When CsP7 (Pbcm) (at a temperature of 600 K) is calculated with r2SCAN+rVV10, the phonon thermal conductivity in the a direction inside one 100 nm grain is 0.30 W/(m K), the lattice thermal conductivity κ_L of an individual 100 nm crystallite along the b axis is 0.29 W/(m K) and the grain-interior phonon thermal conductivity parallel to c at 100 nm grain size is 1.1 W/(m K). We ran r2SCAN+rVV10 on WMo3Te2S6 (P-6m2) (at 300 K) (remark: metallic, and in good metals electrons carry most of the heat; the lattice part leaves out scattering by electrons, so may be too high) and found that its phonon thermal conductivity in the a direction inside one 100 nm grain is 30 W/(m K), its lattice thermal conductivity κ_L of an individual 100 nm crystallite along the b axis is 30 W/(m K) and its grain-interior phonon thermal conductivity parallel to c at 100 nm grain size is 0.29 W/(m K). When double perovskite Sr2YBiO6 (at a temperature of 600 K) is calculated with DFT (r2SCAN), the phonon thermal conductivity in the a direction inside one 100 nm grain is 1.6 W/(m K), the lattice thermal conductivity κ_L of an individual 100 nm crystallite along the b axis is 1.6 W/(m K) and the grain-interior phonon thermal conductivity parallel to c at 100 nm grain size is 1.6 W/(m K). We ran DFT (r2SCAN) on Mg2SnO4 (Pbam) (at a temperature of 300 K) and found that its phonon thermal conductivity in the a direction inside one 100 nm grain is 5.7 W/(m K), its lattice thermal conductivity κ_L of an individual 100 nm crystallite along the b axis is 5.1 W/(m K) and its grain-interior phonon thermal conductivity parallel to c at 100 nm grain size is 11 W/(m K). We ran r2SCAN+rVV10 on PaS2I (Pmmn) (at a temperature of 600 K) and found that its phonon thermal conductivity in the a direction inside one 100 nm grain is 2.2 W/(m K), its lattice thermal conductivity κ_L of an individual 100 nm crystallite along the b axis is 1.7 W/(m K) and its grain-interior phonon thermal conductivity parallel to c at 100 nm grain size is 0.38 W/(m K). We ran r2SCAN+U on Ni2FeRhO6 (R3) (at a temperature of 300 K) and found that its phonon thermal conductivity in the a direction inside one 100 nm grain is 8.0 W/(m K), its lattice thermal conductivity κ_L of an individual 100 nm crystallite along the b axis is 8.0 W/(m K) and its grain-interior phonon thermal conductivity parallel to c at 100 nm grain size is 7.8 W/(m K). When HfZr2Ni4Sb4 (I-42m) (at a temperature of 300 K) is calculated with DFT (r2SCAN), the phonon thermal conductivity in the a direction inside one 100 nm grain is 4.5 W/(m K), the lattice thermal conductivity κ_L of an individual 100 nm crystallite along the b axis is 4.5 W/(m K) and the grain-interior phonon thermal conductivity parallel to c at 100 nm grain size is 4.6 W/(m K). We ran r2SCAN+U on BaCoNb2O8 (P-1) (at 300 K) and found that its phonon thermal conductivity in the a direction inside one 100 nm grain is 1.3 W/(m K), its lattice thermal conductivity κ_L of an individual 100 nm crystallite along the b axis is 2.1 W/(m K) and its grain-interior phonon thermal conductivity parallel to c at 100 nm grain size is 1.1 W/(m K). We ran DFT (r2SCAN) on CuAl2O4 (I41/amd) (at a temperature of 600 K) and found that its phonon thermal conductivity in the a direction inside one 100 nm grain is 3.2 W/(m K), its lattice thermal conductivity κ_L of an individual 100 nm crystallite along the b axis is 3.2 W/(m K) and its grain-interior phonon thermal conductivity parallel to c at 100 nm grain size is 3.1 W/(m K). We ran DFT (r2SCAN) on SrGeN2 (C2/c) (at a temperature of 300 K) and found that its phonon thermal conductivity in the a direction inside one 100 nm grain is 3.2 W/(m K), its lattice thermal conductivity κ_L of an individual 100 nm crystallite along the b axis is 3.2 W/(m K) and its grain-interior phonon thermal conductivity parallel to c at 100 nm grain size is 1.7 W/(m K). We ran r2SCAN+U on KLiMnO2 (C2/m) (at a temperature of 300 K) and found that its phonon thermal conductivity in the a direction inside one 100 nm grain is 1.9 W/(m K), its lattice thermal conductivity κ_L of an individual 100 nm crystallite along the b axis is 3.2 W/(m K) and its grain-interior phonon thermal conductivity parallel to c at 100 nm grain size is 1.7 W/(m K). We ran DFT (r2SCAN) on Li6WN4 (P42/nmc) (at a temperature of 300 K) and found that its phonon thermal conductivity in the a direction inside one 100 nm grain is 5.3 W/(m K), its lattice thermal conductivity κ_L of an individual 100 nm crystallite along the b axis is 5.3 W/(m K) and its grain-interior phonon thermal conductivity parallel to c at 100 nm grain size is 6.0 W/(m K). When gamma-Li2BeSiO4 (at a temperature of 600 K) is calculated with DFT (r2SCAN), the phonon thermal conductivity in the a direction inside one 100 nm grain is 4.7 W/(m K), the lattice thermal conductivity κ_L of an individual 100 nm crystallite along the b axis is 5.0 W/(m K) and the grain-interior phonon thermal conductivity parallel to c at 100 nm grain size is 6.4 W/(m K). We ran DFT (r2SCAN) on Cu2ZnMnS4 (I-42m) (at 300 K) (remark: metallic, and in good metals electrons carry most of the heat; the lattice part leaves out scattering by electrons, so may be too high) and found that its phonon thermal conductivity in the a direction inside one 100 nm grain is 4.9 W/(m K), its lattice thermal conductivity κ_L of an individual 100 nm crystallite along the b axis is 4.9 W/(m K) and its grain-interior phonon thermal conductivity parallel to c at 100 nm grain size is 4.8 W/(m K). We ran r2SCAN+U on SrCaCrF7 (Pnma) (at a temperature of 300 K) and found that its phonon thermal conductivity in the a direction inside one 100 nm grain is 1.2 W/(m K), its lattice thermal conductivity κ_L of an individual 100 nm crystallite along the b axis is 1.2 W/(m K) and its grain-interior phonon thermal conductivity parallel to c at 100 nm grain size is 1.4 W/(m K). We ran DFT (r2SCAN) on SrCuP2O7 (P21/c) (at a temperature of 600 K) and found that its phonon thermal conductivity in the a direction inside one 100 nm grain is 1.1 W/(m K), its lattice thermal conductivity κ_L of an individual 100 nm crystallite along the b axis is 1.6 W/(m K) and its grain-interior phonon thermal conductivity parallel to c at 100 nm grain size is 1.5 W/(m K). When La4N2S3 (C2/m) (at a temperature of 600 K) is calculated with r2SCAN+rVV10, the phonon thermal conductivity in the a direction inside one 100 nm grain is 1.6 W/(m K), the lattice thermal conductivity κ_L of an individual 100 nm crystallite along the b axis is 3.3 W/(m K) and the grain-interior phonon thermal conductivity parallel to c at 100 nm grain size is 2.0 W/(m K). We ran DFT (r2SCAN) on RaZnAsF (P4/nmm) (at 300 K) and found that its phonon thermal conductivity in the a direction inside one 100 nm grain is 2.9 W/(m K), its lattice thermal conductivity κ_L of an individual 100 nm crystallite along the b axis is 2.9 W/(m K) and its grain-interior phonon thermal conductivity parallel to c at 100 nm grain size is 1.4 W/(m K). We ran r2SCAN+rVV10 on BaGa2Se4 (I422) (at a temperature of 300 K) and found that its phonon thermal conductivity in the a direction inside one 100 nm grain is 1.0 W/(m K), its lattice thermal conductivity κ_L of an individual 100 nm crystallite along the b axis is 1.0 W/(m K) and its grain-interior phonon thermal conductivity parallel to c at 100 nm grain size is 4.0 W/(m K). When CoAl4B2O10 (P21/c) (at a temperature of 600 K) is calculated with r2SCAN+U, the phonon thermal conductivity in the a direction inside one 100 nm grain is 4.6 W/(m K), the lattice thermal conductivity κ_L of an individual 100 nm crystallite along the b axis is 5.8 W/(m K) and the grain-interior phonon thermal conductivity parallel to c at 100 nm grain size is 4.6 W/(m K). We ran DFT (r2SCAN) on K5ScO4 (Pmmn) (at a temperature of 300 K) and found that its phonon thermal conductivity in the a direction inside one 100 nm grain is 1.9 W/(m K), its lattice thermal conductivity κ_L of an individual 100 nm crystallite along the b axis is 1.8 W/(m K) and its grain-interior phonon thermal conductivity parallel to c at 100 nm grain size is 1.3 W/(m K). We ran r2SCAN+U on MnInMoF6 (P-31c) (at a temperature of 300 K) and found that its phonon thermal conductivity in the a direction inside one 100 nm grain is 0.98 W/(m K), its lattice thermal conductivity κ_L of an individual 100 nm crystallite along the b axis is 0.98 W/(m K) and its grain-interior phonon thermal conductivity parallel to c at 100 nm grain size is 0.43 W/(m K). We ran DFT (r2SCAN) on Ca4As2S (I-42d) (at a temperature of 300 K) and found that its phonon thermal conductivity in the a direction inside one 100 nm grain is 1.6 W/(m K), its lattice thermal conductivity κ_L of an individual 100 nm crystallite along the b axis is 1.6 W/(m K) and its grain-interior phonon thermal conductivity parallel to c at 100 nm grain size is 2.0 W/(m K). We ran DFT (r2SCAN) on La2CuN2F2 (I4/mmm) (at a temperature of 600 K) (remark: metallic, and in good metals electrons carry most of the heat; the lattice part leaves out scattering by electrons, so may be too high) and found that its phonon thermal conductivity in the a direction inside one 100 nm grain is 2.7 W/(m K), its lattice thermal conductivity κ_L of an individual 100 nm crystallite along the b axis is 2.7 W/(m K) and its grain-interior phonon thermal conductivity parallel to c at 100 nm grain size is 1.5 W/(m K). When Sc4OsCl4 (C2/c) (at a temperature of 300 K) is calculated with DFT (r2SCAN), the phonon thermal conductivity in the a direction inside one 100 nm grain is 1.3 W/(m K), the lattice thermal conductivity κ_L of an individual 100 nm crystallite along the b axis is 1.3 W/(m K) and the grain-interior phonon thermal conductivity parallel to c at 100 nm grain size is 3.7 W/(m K). When IrTaO4 (I41md) (at 300 K) is calculated with DFT (r2SCAN), the phonon thermal conductivity in the a direction inside one 100 nm grain is 7.6 W/(m K), the lattice thermal conductivity κ_L of an individual 100 nm crystallite along the b axis is 7.6 W/(m K) and the grain-interior phonon thermal conductivity parallel to c at 100 nm grain size is 7.0 W/(m K). When ZnTeO4 (P2/c) (at a temperature of 600 K) is calculated with DFT (r2SCAN), the phonon thermal conductivity in the a direction inside one 100 nm grain is 2.6 W/(m K), the lattice thermal conductivity κ_L of an individual 100 nm crystallite along the b axis is 2.2 W/(m K) and the grain-interior phonon thermal conductivity parallel to c at 100 nm grain size is 3.0 W/(m K). When Bi2NiO6 (P42/mnm) (at 300 K) is calculated with r2SCAN+U, the phonon thermal conductivity in the a direction inside one 100 nm grain is 7.0 W/(m K), the lattice thermal conductivity κ_L of an individual 100 nm crystallite along the b axis is 7.0 W/(m K) and the grain-interior phonon thermal conductivity parallel to c at 100 nm grain size is 6.1 W/(m K). When CoMnCrO4 (P4122) (at 300 K) is calculated with r2SCAN+U, the phonon thermal conductivity in the a direction inside one 100 nm grain is 8.5 W/(m K), the lattice thermal conductivity κ_L of an individual 100 nm crystallite along the b axis is 8.5 W/(m K) and the grain-interior phonon thermal conductivity parallel to c at 100 nm grain size is 7.5 W/(m K). We ran r2SCAN+rVV10 on RbEuI3 (Cmcm) (at a temperature of 300 K) and found that its phonon thermal conductivity in the a direction inside one 100 nm grain is 0.49 W/(m K), its lattice thermal conductivity κ_L of an individual 100 nm crystallite along the b axis is 0.25 W/(m K) and its grain-interior phonon thermal conductivity parallel to c at 100 nm grain size is 0.57 W/(m K). When rhodochrosite (MnCO3) (R-3c) (at 600 K) is calculated with r2SCAN+U, the phonon thermal conductivity in the a direction inside one 100 nm grain is 3.1 W/(m K), the lattice thermal conductivity κ_L of an individual 100 nm crystallite along the b axis is 3.1 W/(m K) and the grain-interior phonon thermal conductivity parallel to c at 100 nm grain size is 2.7 W/(m K). We ran DFT (r2SCAN) on Rb2SnSi3O9 (P63/m) (at 300 K) and found that its phonon thermal conductivity in the a direction inside one 100 nm grain is 1.7 W/(m K), its lattice thermal conductivity κ_L of an individual 100 nm crystallite along the b axis is 1.7 W/(m K) and its grain-interior phonon thermal conductivity parallel to c at 100 nm grain size is 2.3 W/(m K).